Relaxed structures from a DFT study of these cases:
- interstitial N in Al3Y (P63/mmc)
- interstitial N next to a vacancy of Y in Al3Y (P63/mmc)
- interstitial N next to a vacancy of Al in Al3Y (P63/mmc)

They can include metastable forms and reference structures, such as a clean host or a free molecule. Learned potentials proposed many of the starting structures, and made any amorphous part.

A periodic cell (Al215NY72), relaxed in r2SCAN:
288
Lattice="0 0 18.274 18.8951 0 0 -9.4475 16.3636 0" pbc="T T T"
Al 1.343 0.681 1.109
Al 7.653 0.799 1.14
Al 11.203 0.791 1.139
Al 13.939 0.776 1.145
Y 6.336 3.648 1.129
Y 12.604 3.628 1.129
Al 3.257 3.934 1.079
Al 9.46 3.875 1.136
Al -1.744 6.231 1.148
Al 10.838 6.249 1.136
Al 14.391 6.237 1.146
Al 1.793 6.267 1.142
Al 4.568 6.295 1.127
Al 8.091 6.253 1.133
Y -3.146 9.089 1.132
Y 3.134 9.11 1.118
Y 9.443 9.093 1.142
Al -0.004 9.347 1.14
Al 6.295 9.324 1.133
Al 12.599 9.318 1.139
Al -4.931 11.697 1.143
Al -1.382 11.709 1.141
Al 1.36 11.719 1.14
Al 4.923 11.697 1.142
Al 7.663 11.702 1.136
Al 11.221 11.692 1.138
Y -6.296 14.525 1.139
Y 6.271 14.538 1.146
Y -0.025 14.552 1.14
Al 9.425 14.726 1.14
Al -3.165 14.792 1.142
Al 3.12 14.774 1.141
Al 4.906 0.806 1.156
Al 17.516 0.752 1.162
Al 15.767 3.846 1.15
Y 0.099 3.529 1.423
Al 6.272 1.61 3.426
Al 12.568 1.583 3.426
Y 9.433 1.827 3.426
Y 15.682 1.795 3.426
Y 2.979 1.91 3.426
N 1.025 3.188 3.426
Al -1.912 4.732 3.426
Al 4.588 4.685 3.426
Al 8.097 4.669 3.426
Al 10.837 4.66 3.426
Al 14.328 4.667 3.426
Al 1.934 4.811 3.426
Al 9.467 7.036 3.426
Al -3.173 7.07 3.426
Al 3.21 7.153 3.426
Y 0.009 7.322 3.426
Y 6.332 7.276 3.426
Y 12.602 7.273 3.426
Al -4.925 10.112 3.426
Al -1.381 10.125 3.426
Al 1.37 10.133 3.426
Al 4.908 10.103 3.426
Al 7.653 10.125 3.426
Al 11.228 10.114 3.426
Al -6.306 12.49 3.426
Al -0.012 12.505 3.426
Al 6.285 12.498 3.426
Y -3.159 12.735 3.426
Y 3.141 12.726 3.426
Y 9.438 12.732 3.426
Al -8.086 15.567 3.426
Al -4.557 15.593 3.426
Al -1.805 15.589 3.426
Al 1.747 15.57 3.426
Al 4.494 15.565 3.426
Al 8.073 15.628 3.426
Y 0.099 3.529 5.43
Al 1.343 0.681 5.744
Al 4.906 0.806 5.696
Al 7.653 0.799 5.713
Al 11.203 0.791 5.713
Al 13.939 0.776 5.708
Al 17.516 0.752 5.691
Y 6.336 3.648 5.724
Y 12.604 3.628 5.723
Al 15.767 3.846 5.703
Al 9.46 3.875 5.717
Al -1.744 6.231 5.705
Al 10.838 6.249 5.717
Al 14.391 6.237 5.707
Al 1.793 6.267 5.711
Al 4.568 6.295 5.726
Al 8.091 6.253 5.72
Y -3.146 9.089 5.721
Y 3.134 9.11 5.735
Y 9.443 9.093 5.711
Al -0.004 9.347 5.713
Al 6.295 9.324 5.719
Al 12.599 9.318 5.714
Al -4.931 11.697 5.71
Al -1.382 11.709 5.712
Al 1.36 11.719 5.713
Al 4.923 11.697 5.71
Al 7.663 11.702 5.717
Al 11.221 11.692 5.715
Y -6.296 14.525 5.714
Y 6.271 14.538 5.706
Y -0.025 14.552 5.713
Al 9.425 14.726 5.713
Al -3.165 14.792 5.711
Al 3.12 14.774 5.711
Al 3.257 3.934 5.774
Al -1.702 4.614 7.948
Al -0.013 1.59 7.967
Al 6.283 1.587 7.995
Al 12.586 1.573 7.997
Y 3.127 1.82 7.972
Y 9.436 1.82 8
Y 15.733 1.795 7.985
Al 1.744 4.647 7.975
Al 14.412 4.649 7.988
Al 4.541 4.671 8.015
Al 8.091 4.671 8.005
Al 10.829 4.663 8
Al -3.118 7.009 7.988
Al 3.155 7.028 7.992
Al 9.465 7.044 8
Y 0.011 7.29 7.994
Y 6.316 7.283 8.019
Y 12.618 7.265 8.004
Al -4.926 10.115 7.998
Al -1.377 10.125 7.998
Al 1.358 10.135 8.001
Al 4.928 10.121 8.002
Al 7.665 10.12 7.999
Al 11.227 10.104 7.997
Al -6.303 12.484 7.999
Al -0.011 12.504 8
Al 6.293 12.494 7.995
Y -3.158 12.734 7.994
Y 3.143 12.725 7.998
Y 9.444 12.704 8.011
Al -8.086 15.553 7.994
Al -4.535 15.579 7.993
Al -1.793 15.577 7.999
Al 1.76 15.568 7.999
Al 4.503 15.561 7.995
Al 8.073 15.567 7.972
Al 1.364 0.782 10.276
Al 4.91 0.797 10.275
Al 7.655 0.794 10.281
Al 11.219 0.792 10.281
Al 13.962 0.784 10.28
Al 17.524 0.784 10.272
Y 0.015 3.615 10.3
Y 6.305 3.638 10.282
Y 12.615 3.631 10.27
Al 3.15 3.864 10.279
Al 9.46 3.869 10.283
Al 15.771 3.856 10.269
Al -1.756 6.223 10.269
Al 1.776 6.236 10.275
Al 4.515 6.245 10.285
Al 8.096 6.245 10.287
Al 10.834 6.245 10.283
Al 14.402 6.227 10.278
Y -3.144 9.074 10.272
Y 3.14 9.09 10.273
Y 9.445 9.095 10.285
Al -0.004 9.332 10.283
Al 6.293 9.332 10.289
Al 12.602 9.319 10.283
Al -4.923 11.697 10.281
Al -1.381 11.702 10.28
Al 1.362 11.707 10.282
Al 4.922 11.704 10.283
Al 7.66 11.703 10.286
Al 11.233 11.689 10.284
Y -6.307 14.542 10.278
Y -0.013 14.55 10.288
Y 6.294 14.55 10.273
Al -3.164 14.785 10.279
Al 3.139 14.778 10.28
Al 9.439 14.784 10.273
Al -0.003 1.561 12.563
Al 6.284 1.585 12.563
Al 12.597 1.585 12.563
Y 3.134 1.816 12.563
Y 9.44 1.815 12.563
Y 15.751 1.808 12.563
Al 14.391 4.646 12.563
Al -1.772 4.653 12.563
Al 1.788 4.662 12.563
Al 4.522 4.657 12.563
Al 8.09 4.663 12.563
Al 10.837 4.656 12.563
Al -3.13 7.025 12.563
Al 3.149 7.038 12.563
Al 9.465 7.037 12.563
Y 0.005 7.267 12.563
Y 6.305 7.269 12.563
Y 12.619 7.263 12.563
Al -4.917 10.111 12.563
Al -1.38 10.113 12.563
Al 1.367 10.117 12.563
Al 4.917 10.116 12.563
Al 7.663 10.122 12.563
Al 11.232 10.107 12.563
Al -6.296 12.487 12.563
Al -0.009 12.49 12.563
Al 6.293 12.5 12.563
Y -3.153 12.732 12.563
Y 3.14 12.728 12.563
Y 9.449 12.725 12.563
Al -8.084 15.565 12.563
Al -4.535 15.575 12.563
Al -1.795 15.576 12.563
Al 1.775 15.574 12.563
Al 4.517 15.568 12.563
Al 8.077 15.566 12.563
Al 7.655 0.794 14.846
Al 11.219 0.792 14.846
Al 13.962 0.784 14.847
Y 0.015 3.615 14.827
Y 6.305 3.638 14.845
Al 3.15 3.864 14.848
Al 9.46 3.869 14.844
Al 4.515 6.245 14.842
Al 8.096 6.245 14.84
Al 10.834 6.245 14.844
Al 14.402 6.227 14.849
Y 9.445 9.095 14.842
Al -0.004 9.332 14.844
Al 6.293 9.332 14.838
Al 12.602 9.319 14.844
Al -4.923 11.697 14.846
Al -1.381 11.702 14.846
Al 1.362 11.707 14.845
Al 4.922 11.704 14.844
Al 7.66 11.703 14.841
Al 11.233 11.689 14.843
Y -6.307 14.542 14.849
Y -0.013 14.55 14.838
Al -3.164 14.785 14.847
Al 3.139 14.778 14.847
Al 1.364 0.782 14.851
Al 4.91 0.797 14.852
Al 17.524 0.784 14.855
Y 12.615 3.631 14.857
Al 15.771 3.856 14.858
Al -1.756 6.223 14.857
Al 1.776 6.236 14.851
Y -3.144 9.074 14.855
Y 3.14 9.09 14.854
Y 6.294 14.55 14.853
Al 9.439 14.784 14.854
Al 6.283 1.587 17.132
Al 12.586 1.573 17.13
Y 9.436 1.82 17.127
Y 15.733 1.795 17.142
Al 14.412 4.649 17.139
Al 4.541 4.671 17.112
Al 8.091 4.671 17.121
Al 10.829 4.663 17.127
Al -3.118 7.009 17.139
Al 3.155 7.028 17.134
Al 9.465 7.044 17.127
Y 0.011 7.29 17.133
Y 6.316 7.283 17.108
Y 12.618 7.265 17.123
Al -4.926 10.115 17.129
Al -1.377 10.125 17.129
Al 1.358 10.135 17.125
Al 4.928 10.121 17.125
Al 7.665 10.12 17.128
Al 11.227 10.104 17.129
Al -6.303 12.484 17.127
Al -0.011 12.504 17.127
Al 6.293 12.494 17.131
Y -3.158 12.734 17.132
Y 3.143 12.725 17.129
Y 9.444 12.704 17.116
Al -8.086 15.553 17.132
Al -4.535 15.579 17.133
Al -1.793 15.577 17.128
Al 1.76 15.568 17.128
Al 4.503 15.561 17.132
Al -0.013 1.59 17.16
Y 3.127 1.82 17.155
Al -1.702 4.614 17.178
Al 1.744 4.647 17.152
Al 8.073 15.567 17.155

A periodic cell (Al215NY72), relaxed in r2SCAN:
288
Lattice="0 0 18.274 18.8951 0 0 -9.4475 16.3636 0" pbc="T T T"
Al 4.956 0.776 1.137
Al 7.691 0.778 1.136
Al 11.204 0.778 1.136
Al 13.939 0.776 1.137
Y 6.3 3.619 1.132
Y 12.596 3.619 1.132
Al 3.155 3.866 1.149
Al 9.448 3.871 1.141
Al 15.74 3.866 1.149
Al 8.078 6.246 1.139
Al 10.818 6.246 1.139
Al -1.833 6.28 1.101
Al 1.833 6.28 1.101
Al 4.544 6.25 1.134
Al 14.351 6.25 1.134
Y -3.17 9.106 1.134
Y 3.17 9.106 1.134
Y 9.448 9.093 1.145
Al 6.31 9.341 1.141
Al 12.585 9.341 1.141
Al -4.932 11.713 1.143
Al -1.369 11.681 1.141
Al 1.369 11.681 1.141
Al 4.932 11.713 1.143
Al 7.677 11.72 1.144
Al 11.218 11.72 1.144
Y 0 14.52 1.135
Y -6.298 14.562 1.145
Y 6.298 14.562 1.145
Al -3.139 14.767 1.141
Al 3.139 14.767 1.141
Al 9.448 14.824 1.149
Al 1.363 0.83 1.163
Al 17.532 0.83 1.163
Y 0 3.694 1.223
Al 0 9.302 1.15
Al 6.333 1.57 3.426
Al 12.562 1.57 3.426
Y 3.247 1.799 3.426
Y 9.448 1.82 3.426
Y 15.648 1.799 3.426
N 0 4.336 3.426
Al 4.586 4.647 3.426
Al 14.309 4.647 3.426
Al -1.841 4.676 3.426
Al 1.841 4.676 3.426
Al 8.065 4.656 3.426
Al 10.83 4.656 3.426
Al 9.448 7.026 3.426
Al -3.143 7.058 3.426
Al 3.143 7.058 3.426
Y 0 7.194 3.426
Y 6.299 7.286 3.426
Y 12.596 7.286 3.426
Al -4.939 10.13 3.426
Al -1.374 10.086 3.426
Al 1.374 10.086 3.426
Al 4.939 10.13 3.426
Al 7.678 10.143 3.426
Al 11.217 10.143 3.426
Al -6.299 12.516 3.426
Al 0 12.469 3.426
Al 6.299 12.516 3.426
Y -3.142 12.714 3.426
Y 3.142 12.714 3.426
Y 9.448 12.803 3.426
Al -4.507 15.56 3.426
Al -1.756 15.552 3.426
Al 1.756 15.552 3.426
Al 4.507 15.56 3.426
Al -8.07 15.681 3.426
Al 8.07 15.681 3.426
Y 0 3.694 5.629
Al 1.363 0.83 5.69
Al 4.956 0.776 5.716
Al 7.691 0.778 5.716
Al 11.204 0.778 5.716
Al 13.939 0.776 5.716
Al 17.532 0.83 5.69
Y 6.3 3.619 5.721
Y 12.596 3.619 5.721
Al 3.155 3.866 5.704
Al 9.448 3.871 5.711
Al 15.74 3.866 5.704
Al 8.078 6.246 5.714
Al 10.818 6.246 5.714
Al 4.544 6.25 5.719
Al 14.351 6.25 5.719
Y -3.17 9.106 5.718
Y 3.17 9.106 5.718
Y 9.448 9.093 5.708
Al 0 9.302 5.703
Al 6.31 9.341 5.711
Al 12.585 9.341 5.711
Al -4.932 11.713 5.71
Al -1.369 11.681 5.711
Al 1.369 11.681 5.711
Al 4.932 11.713 5.71
Al 7.677 11.72 5.709
Al 11.218 11.72 5.709
Y 0 14.52 5.718
Y -6.298 14.562 5.708
Y 6.298 14.562 5.708
Al -3.139 14.767 5.712
Al 3.139 14.767 5.712
Al 9.448 14.824 5.703
Al -1.833 6.28 5.752
Al 1.833 6.28 5.752
Al 0 1.61 7.983
Al 6.311 1.571 8.001
Al 12.584 1.571 8.001
Y 3.165 1.817 7.999
Y 9.448 1.819 8.004
Y 15.73 1.817 7.999
Al -1.778 4.655 8
Al 1.778 4.655 8
Al 4.524 4.668 7.997
Al 8.077 4.665 7.997
Al 10.818 4.665 7.997
Al 14.371 4.668 7.997
Al -3.161 7.045 8.007
Al 3.161 7.045 8.007
Al 9.448 7.041 7.996
Y 0 7.26 7.996
Y 6.306 7.281 7.999
Y 12.589 7.281 7.999
Al -4.938 10.129 7.997
Al -1.371 10.106 7.996
Al 1.371 10.106 7.996
Al 4.938 10.129 7.997
Al 7.678 10.132 7.993
Al 11.217 10.132 7.993
Al -6.301 12.506 7.992
Al 0 12.478 8
Al 6.301 12.506 7.992
Y -3.145 12.719 7.996
Y 3.145 12.719 7.996
Y 9.448 12.752 7.99
Al -8.083 15.606 7.972
Al -4.514 15.562 7.997
Al -1.77 15.56 8
Al 1.77 15.56 8
Al 4.514 15.562 7.997
Al 8.083 15.606 7.972
Al 1.366 0.804 10.279
Al 4.932 0.788 10.282
Al 7.674 0.783 10.283
Al 11.221 0.783 10.283
Al 13.963 0.788 10.282
Al 17.529 0.804 10.279
Y 0 3.644 10.299
Y 6.301 3.631 10.277
Y 12.594 3.631 10.277
Al 3.154 3.873 10.282
Al 9.448 3.876 10.283
Al 15.741 3.873 10.282
Al -1.784 6.248 10.285
Al 1.784 6.248 10.285
Al 4.529 6.246 10.283
Al 8.077 6.249 10.281
Al 10.818 6.249 10.281
Al 14.366 6.246 10.283
Y -3.156 9.096 10.279
Y 3.156 9.096 10.279
Y 9.448 9.098 10.281
Al 0 9.318 10.28
Al 6.306 9.34 10.281
Al 12.589 9.34 10.281
Al -4.932 11.713 10.279
Al -1.371 11.691 10.281
Al 1.371 11.691 10.281
Al 4.932 11.713 10.279
Al 7.673 11.715 10.277
Al 11.222 11.715 10.277
Y 0 14.534 10.286
Y -6.308 14.561 10.271
Y 6.308 14.561 10.271
Al -3.151 14.774 10.28
Al 3.151 14.774 10.28
Al 9.448 14.807 10.269
Al 0 1.584 12.563
Al 6.299 1.58 12.563
Al 12.596 1.58 12.563
Y 3.149 1.82 12.563
Y 9.448 1.818 12.563
Y 15.746 1.82 12.563
Al -1.79 4.667 12.563
Al 1.79 4.667 12.563
Al 4.53 4.665 12.563
Al 8.075 4.665 12.563
Al 10.821 4.665 12.563
Al 14.365 4.665 12.563
Al -3.157 7.043 12.563
Al 3.157 7.043 12.563
Al 9.448 7.04 12.563
Y 0 7.264 12.563
Y 6.304 7.284 12.563
Y 12.591 7.284 12.563
Al -4.934 10.127 12.563
Al -1.372 10.11 12.563
Al 1.372 10.11 12.563
Al 4.934 10.127 12.563
Al 7.676 10.133 12.563
Al 11.22 10.133 12.563
Al -6.301 12.509 12.563
Al 0 12.483 12.563
Al 6.301 12.509 12.563
Y -3.146 12.724 12.563
Y 3.146 12.724 12.563
Y 9.448 12.747 12.563
Al -8.082 15.584 12.563
Al -4.525 15.568 12.563
Al -1.779 15.566 12.563
Al 1.779 15.566 12.563
Al 4.525 15.568 12.563
Al 8.082 15.584 12.563
Al 1.366 0.804 14.848
Al 4.932 0.788 14.845
Al 7.674 0.783 14.844
Al 11.221 0.783 14.844
Al 13.963 0.788 14.845
Al 17.529 0.804 14.848
Y 0 3.644 14.828
Y 6.301 3.631 14.85
Y 12.594 3.631 14.85
Al 3.154 3.873 14.845
Al 9.448 3.876 14.844
Al 15.741 3.873 14.845
Al -1.784 6.248 14.842
Al 1.784 6.248 14.842
Al 4.529 6.246 14.844
Al 8.077 6.249 14.846
Al 10.818 6.249 14.846
Al 14.366 6.246 14.844
Y -3.156 9.096 14.847
Y 3.156 9.096 14.847
Y 9.448 9.098 14.846
Al 0 9.318 14.847
Al 6.306 9.34 14.846
Al 12.589 9.34 14.846
Al -4.932 11.713 14.847
Al -1.371 11.691 14.846
Al 1.371 11.691 14.846
Al 4.932 11.713 14.847
Al 7.673 11.715 14.849
Al 11.222 11.715 14.849
Y 0 14.534 14.841
Al -3.151 14.774 14.847
Al 3.151 14.774 14.847
Y -6.308 14.561 14.856
Y 6.308 14.561 14.856
Al 9.448 14.807 14.858
Al 0 1.61 17.144
Al 6.311 1.571 17.126
Al 12.584 1.571 17.126
Y 3.165 1.817 17.127
Y 9.448 1.819 17.123
Y 15.73 1.817 17.127
Al -1.778 4.655 17.126
Al 1.778 4.655 17.126
Al 4.524 4.668 17.13
Al 8.077 4.665 17.13
Al 10.818 4.665 17.13
Al 14.371 4.668 17.13
Al -3.161 7.045 17.12
Al 3.161 7.045 17.12
Al 9.448 7.041 17.131
Y 0 7.26 17.131
Y 6.306 7.281 17.128
Y 12.589 7.281 17.128
Al -4.938 10.129 17.13
Al -1.371 10.106 17.131
Al 1.371 10.106 17.131
Al 4.938 10.129 17.13
Al 7.678 10.132 17.133
Al 11.217 10.132 17.133
Al -6.301 12.506 17.135
Al 0 12.478 17.127
Al 6.301 12.506 17.135
Y -3.145 12.719 17.131
Y 3.145 12.719 17.131
Y 9.448 12.752 17.136
Al -4.514 15.562 17.13
Al -1.77 15.56 17.127
Al 1.77 15.56 17.127
Al 4.514 15.562 17.13
Al -8.083 15.606 17.154
Al 8.083 15.606 17.154

A periodic cell (Al216NY71), relaxed in r2SCAN:
288
Lattice="0 0 18.274 18.8951 0 0 -9.4475 16.3636 0" pbc="T T T"
Al 4.937 0.789 1.142
Al 7.684 0.798 1.142
Al 11.256 0.831 1.142
Al 14.091 0.863 1.142
Al 17.504 0.915 1.142
Al 1.363 0.991 1.142
N 15.805 1.852 1.142
Y 6.253 3.638 1.142
Y 12.543 3.691 1.142
Al 2.992 3.78 1.142
Al 15.842 3.792 1.142
Al 9.426 3.871 1.142
Al -1.609 6.14 1.142
Al 1.62 6.156 1.142
Al 4.413 6.184 1.142
Al 8.052 6.243 1.142
Al 14.423 6.187 1.142
Al 10.794 6.252 1.142
Y -3.129 9.054 1.142
Y 3.128 9.051 1.142
Y 9.446 9.09 1.142
Al 0.003 9.335 1.142
Al 6.284 9.306 1.142
Al 12.602 9.323 1.142
Al -4.924 11.703 1.142
Al -1.361 11.712 1.142
Al 1.385 11.71 1.142
Al 4.916 11.682 1.142
Al 7.662 11.676 1.142
Al 11.225 11.707 1.142
Y 6.319 14.471 1.142
Y -6.32 14.581 1.142
Y 0.028 14.562 1.142
Al -3.135 14.783 1.142
Al 3.199 14.787 1.142
Al 9.421 14.852 1.142
Al 6.312 1.582 3.423
Al 12.62 1.602 3.419
Al 0.01 1.792 3.386
Y 9.465 1.819 3.425
Al 1.58 4.548 3.374
Al -1.592 4.567 3.386
Al 4.43 4.623 3.416
Al 14.425 4.633 3.425
Al 8.057 4.656 3.422
Al 10.795 4.672 3.43
Al -3.091 6.978 3.415
Al 3.07 6.98 3.416
Al 9.426 7.041 3.424
Y 6.241 7.24 3.408
Y 12.62 7.25 3.408
Al -4.921 10.118 3.419
Al -1.367 10.136 3.422
Al 1.377 10.13 3.423
Al 4.912 10.104 3.422
Al 7.662 10.097 3.424
Al 11.227 10.118 3.421
Al -6.295 12.497 3.419
Al 0.007 12.504 3.424
Al 6.294 12.468 3.43
Y -3.144 12.73 3.424
Y 3.159 12.742 3.425
Y 9.44 12.759 3.408
Al -4.502 15.567 3.422
Al -1.764 15.572 3.424
Al 1.81 15.59 3.424
Al 4.548 15.583 3.419
Al 8.076 15.631 3.425
Al -8.099 15.653 3.415
Y 3.184 1.791 3.467
Y 15.747 1.819 3.5
Y -0.007 7.316 3.467
Al 1.362 0.803 5.715
Al 4.949 0.78 5.716
Al 7.681 0.794 5.71
Al 11.233 0.797 5.714
Al 13.954 0.784 5.738
Al 17.553 0.791 5.735
Y 6.274 3.635 5.699
Y 12.6 3.644 5.712
Al 3.119 3.869 5.711
Al 9.435 3.87 5.709
Al 15.76 3.897 5.735
Al -1.773 6.233 5.715
Al 1.761 6.221 5.711
Al 4.492 6.23 5.702
Al 8.061 6.247 5.7
Al 14.387 6.244 5.703
Al 10.806 6.251 5.702
Y -3.139 9.08 5.689
Y 3.136 9.07 5.699
Y 9.447 9.09 5.708
Al 6.291 9.312 5.7
Al 12.598 9.325 5.696
Al 0.001 9.351 5.716
Al -4.925 11.702 5.704
Al -1.369 11.714 5.711
Al 1.379 11.71 5.71
Al 4.92 11.69 5.709
Al 7.668 11.687 5.702
Al 11.226 11.702 5.696
Y 6.307 14.544 5.712
Y -6.303 14.559 5.689
Y 0.017 14.555 5.703
Al -3.137 14.776 5.711
Al 3.158 14.784 5.714
Al 9.452 14.792 5.703
Y -0.011 3.63 5.821
Al 0.009 1.551 8.024
Al 6.302 1.584 7.994
Al 12.598 1.587 8.003
Y 3.151 1.816 7.988
Y 9.45 1.822 7.999
Y 15.756 1.824 8.007
Al -1.802 4.687 8.024
Al 1.792 4.671 8.016
Al 4.517 4.662 7.994
Al 8.066 4.663 7.99
Al 10.81 4.668 7.992
Al 14.364 4.676 8.002
Al 3.146 7.036 7.994
Al 9.436 7.038 7.991
Al -3.159 7.053 7.993
Y -0.001 7.276 7.988
Y 6.29 7.268 7.989
Y 12.585 7.277 7.985
Al -4.926 10.116 7.986
Al -1.373 10.123 7.992
Al 1.374 10.12 7.994
Al 4.922 10.108 7.99
Al 7.664 10.107 7.991
Al 11.229 10.119 7.989
Al -6.299 12.495 7.986
Al 0.003 12.499 7.993
Al 6.299 12.483 7.992
Y -3.15 12.727 7.999
Y 3.154 12.728 7.999
Y 9.445 12.715 7.985
Al -8.068 15.556 7.993
Al -4.516 15.568 7.992
Al -1.771 15.571 7.993
Al 1.78 15.573 7.996
Al 4.525 15.571 8.003
Al 8.082 15.556 8.002
Al 1.386 0.773 10.279
Al 4.927 0.79 10.279
Al 7.67 0.791 10.279
Al 11.227 0.792 10.279
Al 13.971 0.794 10.279
Al 17.529 0.771 10.279
Y -0.008 3.632 10.279
Y 6.297 3.636 10.279
Y 12.588 3.642 10.279
Al 3.153 3.868 10.279
Al 9.441 3.879 10.279
Al 15.73 3.886 10.279
Al 4.519 6.245 10.279
Al 8.067 6.249 10.279
Al -1.786 6.268 10.279
Al 1.777 6.252 10.279
Al 10.811 6.251 10.279
Al 14.363 6.264 10.279
Y -3.151 9.107 10.279
Y 3.148 9.09 10.279
Y 9.448 9.091 10.279
Al -0.002 9.327 10.279
Al 6.296 9.316 10.279
Al 12.597 9.325 10.279
Al -4.933 11.697 10.279
Al -1.367 11.704 10.279
Al 1.371 11.702 10.279
Al 4.931 11.691 10.279
Al 7.67 11.692 10.279
Al 11.225 11.701 10.279
Y -6.286 14.536 10.279
Y 0.001 14.546 10.279
Y 6.299 14.536 10.279
Al -3.144 14.782 10.279
Al 3.15 14.781 10.279
Al 9.457 14.762 10.279
Al 0.009 1.551 12.534
Al -1.802 4.687 12.534
Al 1.792 4.671 12.542
Al 6.302 1.584 12.564
Al 12.598 1.587 12.555
Y 3.151 1.816 12.57
Y 9.45 1.822 12.56
Y 15.756 1.824 12.551
Al 4.517 4.662 12.565
Al 8.066 4.663 12.569
Al 10.81 4.668 12.567
Al 14.364 4.676 12.557
Al 3.146 7.036 12.565
Al 9.436 7.038 12.567
Al -3.159 7.053 12.566
Y -0.001 7.276 12.57
Y 6.29 7.268 12.569
Y 12.585 7.277 12.573
Al -4.926 10.116 12.573
Al -1.373 10.123 12.566
Al 1.374 10.12 12.564
Al 4.922 10.108 12.569
Al 7.664 10.107 12.567
Al 11.229 10.119 12.569
Al -6.299 12.495 12.573
Al 0.003 12.499 12.566
Al 6.299 12.483 12.567
Y -3.15 12.727 12.56
Y 3.154 12.728 12.56
Y 9.445 12.715 12.573
Al -8.068 15.556 12.566
Al -4.516 15.568 12.566
Al -1.771 15.571 12.566
Al 1.78 15.573 12.563
Al 4.525 15.571 12.555
Al 8.082 15.556 12.557
Y -0.011 3.63 14.737
Al 1.362 0.803 14.844
Al 4.949 0.78 14.842
Al 7.681 0.794 14.849
Al 11.233 0.797 14.844
Al 13.954 0.784 14.82
Al 17.553 0.791 14.823
Y 12.6 3.644 14.846
Al 3.119 3.869 14.848
Al 9.435 3.87 14.849
Al 15.76 3.897 14.823
Al -1.773 6.233 14.844
Al 1.761 6.221 14.848
Al 0.001 9.351 14.842
Al -1.369 11.714 14.848
Al 1.379 11.71 14.849
Al 4.92 11.69 14.849
Y 6.307 14.544 14.846
Al -3.137 14.776 14.848
Al 3.158 14.784 14.844
Y 6.274 3.635 14.859
Al 4.492 6.23 14.857
Al 8.061 6.247 14.858
Al 14.387 6.244 14.855
Al 10.806 6.251 14.856
Y -3.139 9.08 14.869
Y 3.136 9.07 14.859
Y 9.447 9.09 14.851
Al 6.291 9.312 14.858
Al 12.598 9.325 14.862
Al -4.925 11.702 14.855
Al 7.668 11.687 14.856
Al 11.226 11.702 14.862
Y -6.303 14.559 14.869
Y 0.017 14.555 14.855
Al 9.452 14.792 14.855
Al 6.312 1.582 17.136
Al 12.62 1.602 17.139
Y 3.184 1.791 17.091
Y 9.465 1.819 17.134
Y 15.747 1.819 17.058
Al 4.43 4.623 17.142
Al 14.425 4.633 17.134
Al 8.057 4.656 17.136
Al 10.795 4.672 17.128
Al -3.091 6.978 17.143
Al 3.07 6.98 17.142
Al 9.426 7.041 17.134
Y -0.007 7.316 17.091
Al -4.921 10.118 17.14
Al -1.367 10.136 17.136
Al 1.377 10.13 17.136
Al 4.912 10.104 17.136
Al 7.662 10.097 17.134
Al 11.227 10.118 17.138
Al -6.295 12.497 17.14
Al 0.007 12.504 17.134
Al 6.294 12.468 17.128
Y -3.144 12.73 17.135
Y 3.159 12.742 17.134
Al -4.502 15.567 17.136
Al -1.764 15.572 17.134
Al 1.81 15.59 17.135
Al 4.548 15.583 17.139
Al 8.076 15.631 17.134
Al -8.099 15.653 17.143
Al 0.01 1.792 17.172
Al 1.58 4.548 17.184
Al -1.592 4.567 17.172
Y 6.241 7.24 17.151
Y 12.62 7.25 17.15
Y 9.44 12.759 17.15
